DFT results

Ru3Rh2CoAl6 in #71; BLYP; mean density of states in a window of roughly ±0.4 eV centred on EF: 0.438 states/eV per atom